With LAK ΔSCF on r2SCAN geometries, we obtain for an added Al atom (bonded to 1 O at 1.76 Å and 3 N at 1.83 to 2.00 Å; 0.3 Å outside the electrode's outer plane) at Al on Ta's site (0.3 Å outside the electrode's outer plane) in a stack of sandwich of non-crystalline Al$_{2}$O$_{3}$ between TaN(001) slabs (oxygen content raised by 4.8 atoms per nm²) (remark: atoms' shifts narrowly missed their lab check; one small model of the interface; the stack has a lower, rebuilt form; the oxide's binding energies are probably too high) an Al 2p XPS peak position in binding energy (E$_{F}$ = 0, calibrated to one measured peak) of 74.46 eV.
With LAK ΔSCF on r2SCAN geometries, we obtain for an Al atom (bonded to 4 O at 1.69 to 1.81 Å; 5.4 Å into the amorphous Al2O3 from the electrode's outer plane) in a stack of a-Al$_{2}$O$_{3}$ between two W(110) contacts (6.2 extra O/nm²) (remark: atoms' shifts narrowly missed their lab check; one small model of the interface; the stack has a lower, rebuilt form; the oxide's binding energies are probably too high) an Al 2p XPS peak position in binding energy (E$_{F}$ = 0, calibrated to one measured peak) of 75.03 eV.
Calculations on an Al atom (bonded to 5 O at 1.73 to 2.16 Å; 3.9 Å into the amorphous Al2O3 from the electrode's outer plane) in a stack of sandwich of non-crystalline Al$_{2}$O$_{3}$ between TiN(001) slabs (oxygen content raised by 5.2 atoms per nm²) with r2SCAN ΔSCF (remark: atoms' shifts narrowly missed their lab check; one small model of the interface; the stack has a lower, rebuilt form; the oxide's binding energies are probably too high) yield an Al 2p XPS peak position in binding energy (E$_{F}$ = 0, calibrated to one measured peak) of 74.64 eV.
With PBEsol ΔSCF on r2SCAN geometries, we obtain for an Al atom (bonded to 8 Ti at 2.85 to 3.13 Å and 1 Hf at 3.30 Å; 1.7 Å from the defect's centre; in the electrode's outer plane) at an O vacancy (1.8 Å into the amorphous HfO2 from the electrode's outer plane) in a stack of HfO$_{2}$ (amorphous) contacted on both sides by Ti$_{3}$AlC(001) (remark: atoms' shifts narrowly missed their lab check; one small model of the interface; the stack's own moments are left out) an Al 2p XPS peak position in binding energy (E$_{F}$ = 0, calibrated to one measured peak) of 72.79 eV.